{"compound": "bixbyite In2O3", "space_group": "#206", "system": "Zn-for-In substitution, charge +1, spin 1, on the In site with 6 O at a mean 2.19 Å, about C2 symmetry, nucleus: In with 6 O at 2.11 to 2.25 Å, 4.36 Å from the atom with the most spin, mean of 2 alike", "method": "PBEsol on HSE06 geometries", "remark": "a lower, rearranged state exists", "quadrupole coupling eQVzz/h of ¹¹⁵In [MHz]": -134, "net spin on the atom (in its Voronoi cell) [electrons]": 0.000}
{"compound": "MgAl2O4 spinel", "system": "B-for-Mg substitution", "method": "HSE06", "remark": "a lower state may be missing; a charge may not be stable; this method missed its lab check on levels", "emission width at 300 K (hole capture at charge 0) [eV]": 1.18}
{"compound": "initially bare InP(110), after adsorbing 10.9 F per nm²", "system": "reaction 1/2 F2(g) → F(surface), 1.47 nm² cell", "method": "HSE06//r2SCAN+rVV10", "remark": "r2SCAN+rVV10 missed its lab check on metals; a rebuilt layer, which a real surface needn't reach", "mean reaction energy (from zero up to this coverage) [eV]": -3.37, "mean reaction energy (from 8.2 per nm² up to this coverage) [eV]": -3.48}
{"compound": "gas-phase reaction SiMe2(OH)2 → SiMe2(OH) + OH", "method": "a collision-limit estimate on ωB97M-V//PBE0-D3(BJ)", "remark": "not checked against measurements", "log10 of an upper bound on the high-pressure rate constant in s⁻¹ (200 °C)": -43.6, "log10 of an upper bound on the high-pressure rate constant in s⁻¹ (300 °C)": -32.7, "log10 of an upper bound on the high-pressure rate constant in s⁻¹ (400 °C)": -25.1}